Formula & Space group & Case & Method & Result \\
\hline
Ag2TaNbO6 & R3 & +0.8% biaxial strain in the (11-20) plane & CHGNet 0.3.0 (machine-learned potential) & energy relative to the unstrained cell 0.755 meV/atom; mean in-plane stress, positive in tension 1.163 GPa \\
ordered K0.5Na0.5MgAs & P4mm, tetragonal & (100) in-plane biaxial strain of +3%, no out-of-plane cell relaxation & DFT-PBEsol & energy relative to the unstrained cell 8.650 meV/atom; mean in-plane stress, positive in tension 1.914 GPa \\
B2 cobalt monoaluminide & Pm-3m, cubic & under uniaxial strain of +2% in the [111] direction, other dimensions fixed & EAM (force field) & energy relative to the unstrained cell 4.265 meV/atom; uniaxial stress, positive in tension 6.075 GPa \\
cubic cesium lead trifluoride & - & ε_biax = -1.5% in the (001) plane & PBE+D3 & energy relative to the unstrained cell 3.343 meV/atom; mean in-plane stress, positive in tension -1.591 GPa \\
K4SrSe2F2 & P4/mmm, tetragonal & ε_[001] = +1.2%, uniaxial & DFT (LDA) & energy relative to the unstrained cell 0.091 meV/atom; uniaxial stress, positive in tension 0.064 GPa \\
Co2Ni3CuAl6 & Cm, monoclinic & ε_[001] = -4.5%, uniaxial & PET-OMat-S (machine-learned potential) & energy relative to the unstrained cell 17.13 meV/atom; uniaxial stress, positive in tension -10.41 GPa \\
BaCaTi2O6 & P4/mmm & -1% uniaxial strain along [110] & rigid-ion Morse (force field) & energy relative to the unstrained cell 0.993 meV/atom; uniaxial stress, positive in tension -2.648 GPa \\
MoNiP2 & P-3m1, trigonal & ε_biax = +1.6% in the (0001) plane & MACE-MPA-0 (machine-learned potential) & energy relative to the unstrained cell 4.939 meV/atom; mean in-plane stress, positive in tension 3.596 GPa \\